Calculated properties

Crystal  Symmetry  Method  ⟨V_Bader⟩(La) [Å³]  ⟨V_Bader⟩(Ni) [Å³]  ⟨V_Bader⟩(In) [Å³]
La3Ni2In4  C2/m  r2SCAN meta-GGA  24.0  21.8  27.8